Simulation summary

amorphous HfO2 with 6.7×10¹⁴ OH/cm², tetraisopropoxohafnium adsorbed on a full inhibitor layer of acetic acid (bound by AcOH + OH* → C2H3O2* + H2O; 6.7 per nm²), 1.19 nm² of surface per supercell; HSE06-D3(BJ)//r2SCAN+rVV10 (remark: not checked against measurements; crowded by its periodic images; one patch of a glass that a learned potential made); molecular adsorption energy (negative if bound): -1.07 eV
bare tungsten(110), reaction [C4H9S]* + SiH3(NSi2H6) → NSi2H6* + [C4H9S]SiH3 at a full inhibitor layer of butanethiol (bound by BuSH → C4H9S* + ½ H2; 6.1 per nm²), less one molecule per cell,, cell footprint 1.48 nm², gas pressure set to 10 Pa; transition-state theory on r2SCAN+rVV10 (remark: not checked against measurements; from a constrained structure, not a true saddle; other bonds change too; the reference layer relaxed to a lower form; the top may be a constrained point on the way into the layer; with estimated vibrations); common logarithm of the net per-site reaction rate in s⁻¹ at 150 °C, competition from other reactions ignored: -12.4; common logarithm of the net per-site reaction rate in s⁻¹ at 250 °C, competition from other reactions ignored: -10.1; common logarithm of the net per-site reaction rate in s⁻¹ at 350 °C, competition from other reactions ignored: -8.4
bare copper(111), reaction MoO2(acac)2 → C10H13MoO6* + H* (by C-H scission; MoO2(acac)2 = bis(acetylacetonato)dioxomolybdenum), 1.48 nm² of surface per supercell; rev-vdW-DF2//r2SCAN+rVV10 (remark: r2SCAN+rVV10 missed its lab check on barriers; from a constrained structure, not a true saddle); reaction barrier from the adsorbed state: 0.93 eV; transition-state energy relative to the separated reactants: -0.44 eV
bare Mo(110), triisobutylaluminium adsorbed on a full inhibitor layer of aniline (bound by aniline → C6H6N* + ½ H2; 2.6 per nm²), 1.54 nm² cell; rev-vdW-DF2//r2SCAN+rVV10 (remark: not checked against measurements); molecular adsorption energy (negative if bound): -1.00 eV